Simulation summary

- chlorargyrite (AgCl): r2SCAN+rVV10 lattice parameter along the a axis 5.499 Å; vs lab value: a = 5.556 Å (rock salt)